Simulation summary

r2SCAN+rVV10 gives Ti3NbC4 [R-3m] a mass per unit volume of 5.69 g/cm^3, a ΔE vs. competing phases of 13 meV/atom, a cohesion energy of 7.49 eV atom⁻¹ and an electronic density of states at the Fermi level N(E_F) of 0.24 per eV per atom. r2SCAN+rVV10 predicts that ordered ZnTe0.5S0.5 [I-42d] has a mass per unit volume of 5.15 g/cm^3, a ΔE vs. competing phases of 37 meV/atom and a cohesion energy of 2.94 eV atom⁻¹. DFT (r2SCAN) gives Ti3TaC4 [Cmmm] a mass per unit volume of 7.44 g/cm^3, a ΔE vs. competing phases of 3 meV/atom, a cohesion energy of 7.51 eV atom⁻¹ and an electronic density of states at the Fermi level N(E_F) of 0.21 per eV per atom. DFT (r2SCAN) gives Hf2S [P63/mmc] a mass per unit volume of 11.11 g/cm^3, a ΔE vs. competing phases of -44 meV/atom, a cohesion energy of 6.40 eV atom⁻¹ and an electronic density of states at the Fermi level N(E_F) of 0.37 per eV per atom. Measurements on Hf2S (P63/mmc) find a density of 11 g/cm³ (x-ray). r2SCAN+rVV10 predicts that Bi2OSe2 [C2/m] has a mass per unit volume of 7.78 g/cm^3, a ΔE vs. competing phases of 56 meV/atom and a cohesion energy of 3.39 eV atom⁻¹. DFT (r2SCAN) gives LaNd3Ga4O12 [Pm] a mass per unit volume of 7.44 g/cm^3 and a ΔE vs. competing phases of 2 meV/atom. r2SCAN+rVV10 gives BaPb2Bi2 [R-3m] a mass per unit volume of 8.52 g/cm^3, a ΔE vs. competing phases of -1 meV/atom, a cohesion energy of 3.20 eV atom⁻¹ and an electronic density of states at the Fermi level N(E_F) of 0.04 per eV per atom. r2SCAN+rVV10 gives cubic BaZrO3 [Pm-3m] a mass per unit volume of 6.22 g/cm^3, a ΔE vs. competing phases of -54 meV/atom and a cohesion energy of 7.00 eV atom⁻¹. Experiment gives it a density of 6.232 g/cm³ (perovskite type, X-ray cell volume). r2SCAN+rVV10 gives In2BiP [I-42d] a mass per unit volume of 6.29 g/cm^3, a ΔE vs. competing phases of 37 meV/atom, a cohesion energy of 3.01 eV atom⁻¹ and an electronic density of states at the Fermi level N(E_F) of 0.00 per eV per atom. DFT (r2SCAN) predicts that NaNb5Se8 [C2/m] has a mass per unit volume of 6.35 g/cm^3, a ΔE vs. competing phases of 71 meV/atom, a cohesion energy of 4.84 eV atom⁻¹ and an electronic density of states at the Fermi level N(E_F) of 0.33 per eV per atom. DFT (r2SCAN) predicts that BaSiTeO6 [P312] has a mass per unit volume of 5.14 g/cm^3, a ΔE vs. competing phases of 18 meV/atom and a cohesion energy of 5.18 eV atom⁻¹. DFT (r2SCAN) gives Hf4CN3 [R-3m] a mass per unit volume of 13.50 g/cm^3, a ΔE vs. competing phases of 22 meV/atom, a cohesion energy of 7.71 eV atom⁻¹ and an electronic density of states at the Fermi level N(E_F) of 0.26 per eV per atom. DFT (r2SCAN) gives ScTaC [R-3m] a mass per unit volume of 8.59 g/cm^3, a ΔE vs. competing phases of 73 meV/atom and an electronic density of states at the Fermi level N(E_F) of 0.75 per eV per atom. DFT (r2SCAN) predicts that CuCd2InS4 [I-42m] has a mass per unit volume of 4.75 g/cm^3, a ΔE vs. competing phases of 11 meV/atom and a cohesion energy of 3.25 eV atom⁻¹. r2SCAN+rVV10 gives K2ThS3 [C2/m] a mass per unit volume of 3.93 g/cm^3, a ΔE vs. competing phases of -105 meV/atom and a cohesion energy of 4.89 eV atom⁻¹. DFT (r2SCAN) gives LaCuTe2 [P21/c] a mass per unit volume of 6.70 g/cm^3, a ΔE vs. competing phases of 30 meV/atom and a cohesion energy of 4.28 eV atom⁻¹. r2SCAN+rVV10 gives NaTlS3 [Cmc21] a mass per unit volume of 4.43 g/cm^3, a ΔE vs. competing phases of 87 meV/atom and a cohesion energy of 3.02 eV atom⁻¹. r2SCAN+U+rVV10 predicts that Mn3(SeO3)4 [P-1] has a mass per unit volume of 4.22 g/cm^3 and a ΔE vs. competing phases of 42 meV/atom. r2SCAN+rVV10 gives ordered Mg0.75Hg0.25Se [P-43m] a mass per unit volume of 4.58 g/cm^3, a ΔE vs. competing phases of 31 meV/atom and a cohesion energy of 3.26 eV atom⁻¹. r2SCAN+D4 gives α-GaGeTe a mass per unit volume of 5.37 g/cm^3 and a ΔE vs. competing phases of -3 meV/atom. Experiment gives it a density of 5.3 g/cm³ (rhombohedral, directly measured, below X-ray density). DFT (r2SCAN) predicts that La5Si3 [I4/mcm] has a mass per unit volume of 5.71 g/cm^3, a ΔE vs. competing phases of -10 meV/atom, a cohesion energy of 4.88 eV atom⁻¹ and an electronic density of states at the Fermi level N(E_F) of 0.66 per eV per atom. In experiments on it, the density is 5.828 g/cm³ (X-ray). r2SCAN+rVV10 predicts that monoclinic SrBiO3 has a mass per unit volume of 7.47 g/cm^3, a ΔE vs. competing phases of -11 meV/atom and a cohesion energy of 4.67 eV atom⁻¹. DFT (r2SCAN) gives Ti6Ga4N [C2221] a mass per unit volume of 5.99 g/cm^3, a ΔE vs. competing phases of 110 meV/atom, a cohesion energy of 4.73 eV atom⁻¹ and an electronic density of states at the Fermi level N(E_F) of 0.63 per eV per atom. DFT (r2SCAN) predicts that LiPt8P2 [C2/m] has a mass per unit volume of 15.61 g/cm^3, a ΔE vs. competing phases of 30 meV/atom, a cohesion energy of 5.30 eV atom⁻¹ and an electronic density of states at the Fermi level N(E_F) of 0.48 per eV per atom. DFT (r2SCAN) predicts that Y6In2O [Fm-3m] has a mass per unit volume of 5.67 g/cm^3, a ΔE vs. competing phases of 58 meV/atom, a cohesion energy of 4.59 eV atom⁻¹ and an electronic density of states at the Fermi level N(E_F) of 0.69 per eV per atom. DFT (r2SCAN) gives Pt2PdSi [Cmcm] a mass per unit volume of 14.74 g/cm^3, a ΔE vs. competing phases of 29 meV/atom, a cohesion energy of 5.61 eV atom⁻¹ and an electronic density of states at the Fermi level N(E_F) of 0.41 per eV per atom. DFT (r2SCAN) gives Sr3(BO3)2 [Pnnm] a mass per unit volume of 3.95 g/cm^3, a ΔE vs. competing phases of 59 meV/atom and a cohesion energy of 6.20 eV atom⁻¹. DFT (r2SCAN) predicts that MgSbF5 [P21/c] has a mass per unit volume of 4.17 g/cm^3, a ΔE vs. competing phases of 39 meV/atom and a cohesion energy of 4.26 eV atom⁻¹. DFT (r2SCAN) gives Pt7AgSb2 [I4/mmm] a mass per unit volume of 15.97 g/cm^3, a ΔE vs. competing phases of 26 meV/atom, a cohesion energy of 4.97 eV atom⁻¹ and an electronic density of states at the Fermi level N(E_F) of 0.47 per eV per atom. DFT (r2SCAN) predicts that Ba3In2Te2S4 [Imm2] has a mass per unit volume of 4.63 g/cm^3, a ΔE vs. competing phases of 39 meV/atom and a cohesion energy of 4.09 eV atom⁻¹. DFT (r2SCAN) predicts that scheelite SrWO4 has a mass per unit volume of 6.33 g/cm^3, a ΔE vs. competing phases of -118 meV/atom and a cohesion energy of 6.39 eV atom⁻¹. In experiments on SrWO4 (I41/a), the density is 6.372 g/cm³ (tetragonal, X-ray). DFT (r2SCAN) gives TmZn3 [Pnma] a mass per unit volume of 8.72 g/cm^3, a ΔE vs. competing phases of -10 meV/atom and an electronic density of states at the Fermi level N(E_F) of 0.39 per eV per atom.